Compound	Symmetry	Case	Method	Remark	Substitution energy [eV]
NbReS8W2	#25	tantalum substituting for tungsten (TaW) (site 2 of 2), 1 out of 4	r2SCAN+D3(BJ)	-	-0.81
montroydite (mercury oxide)	#62	nitrogen substituting for oxygen (NO), 1 out of 16	LDA	doubtful: it includes the strain energy of another functional's geometry	3.41
SnP	P-3m1	Bi substituting for Sn, 1 in 18	GGA-PBE	-	0.56
theta-Al2Cu	#140	iron substituting for copper (FeCu), 1 out of 8	GGA-PBEsol	-	-0.26
CdHgTe2	#115	arsenic substituting for tellurium (AsTe), 1 out of 16	r²SCAN	-	1.17
MgZnO2	Pmn21	Ag substituting for Zn, under +1% of biaxial strain in the (001) plane ({100} on the underlying tetragonal axes), 1 in 8	GGA-PBEsol	-	3.91
Pb2SSe	R-3m	Bi substituting for Pb, 1 in 14	GGA-PBEsol	doubtful	0.35
Ta4W2CN5	Pm	S substituting for N (site 5 of 5), 1 in 10	GGA-PBEsol	-	2.86
hexagonal tungsten disilicide	#180	indium substituting for silicon (InSi), 1 out of 18	r²SCAN	-	1.99
As4Ga3In2P	#8	iron substituting for gallium (FeGa) (site 2 of 3), 1 out of 9	MACE-MPA-0+D3(BJ) (machine-learned potential)	-	1.38
Li2O6OsPt	#148	niobium substituting for osmium (NbOs), 1 out of 4	PET-OMAD-S (machine-learned potential)	-	-5.48
AlB2In3Sb6	#3	tin substituting for antimony (SnSb) (next to 1 B), 1 out of 12	r²SCAN	-	0.56
body-centered tetragonal indium	-	substitutional magnesium impurity (MgIn), 1 out of 27	r²SCAN	-	-0.16
CSiSn	#156	indium substituting for tin (InSn) (4-fold site), 1 out of 8	GGA-PBEsol	-	0.18
AuAg5	P-3m1	Pd substituting for Ag (site 2 of 3), 1 in 20	GGA-PBEsol	-	-0.20
Al3PAsSb	Cm	Ge substituting for Sb, 1 in 6	PET-MAD-S 1.6 (machine-learned potential)	-	0.90
In2GaAl3N6	P3m1	Si substituting for Al (site 2 of 3), 1 in 9	GGA-PBE	-	1.56
CdSnSb2	R3m	Se substituting for Sb (next to 1 Cd and 3 Sn), 1 in 14	PET-OMAD-S (machine-learned potential)	-	-0.20
CdHg2S3	#156	lithium substituting for cadmium (LiCd), 1 out of 4	GGA-PBEsol	doubtful: it includes the strain energy of another functional's geometry	-0.16
GeSi3	#187	boron substituting for silicon (BSi) (site 1 of 3), 1 out of 24	LDA	doubtful: it includes the strain energy of another functional's geometry	0.77
PtSTe	#164	chlorine substituting for tellurium (ClTe), 1 out of 8	RPBE	doubtful: it includes the strain energy of another functional's geometry	-0.28
C4HfTa3	#221	boron substituting for carbon (BC) (next to 6 Ta), 1 out of 16	r²SCAN	doubtful	-0.13
HfS4Sn	#156	selenium substituting for sulfur (SeS) (site 2 of 4), 1 out of 16	GGA-PBE	doubtful: it includes the strain energy of another functional's geometry	0.13
CdHgS2	#115	gallium substituting for cadmium (GaCd), 1 out of 8	r²SCAN	-	0.36
ruthenium oxide	#136	niobium substituting for ruthenium (NbRu), 1 out of 8	GGA-PBE	doubtful: it includes the strain energy of another functional's geometry	-4.73
Ba3Zr2HfO9	P-3m1	Sr substituting for Ba (site 2 of 2), 1 in 6	MACE-MPA-0 (machine-learned potential)	-	0.13
Ge3Si	#156	indium substituting for germanium (InGe) (site 5 of 6), 1 out of 24	rev-vdW-DF2	doubtful: it includes the strain energy of another functional's geometry	0.81
layered perovskite cesium antimony bromide	-	tin substituting for antimony (SnSb), 1 out of 4	r²SCAN	-	-0.12
InGa5N6	P3m1	Hg substituting for Ga (site 1 of 5), 1 in 15	LDA	doubtful: it includes the strain energy of another functional's geometry	4.50
GeN8Si5	#82	carbon substituting for nitrogen (CN) (next to 1 Ge and 2 Si), 1 out of 16	LAK	doubtful: it includes the strain energy of another functional's geometry	2.99
FeLiP	#129	cobalt substituting for iron (CoFe), 1 out of 8	LDA	doubtful: it includes the strain energy of another functional's geometry	-0.29
LuCu5	F-43m	Fe substituting for Cu (16-fold site), 1 in 20	MACE-MPA-0 (machine-learned potential)	-	1.08